First-principles data

LaIrGe, slab model of the (001) surface, about 10 Å thick (on the ordered crystal's own axes) | LDA | density of states N(E) averaged over approximately E_F ± 0.2 eV 0.592 states/eV per atom
Ga8P2As5Sb (Pm), Al substituting for Ga (site 5 of 8), 1 in 16 | HSE06 (remark: doubtful: it includes the strain energy of another functional's geometry) | substitutional energy -0.31 eV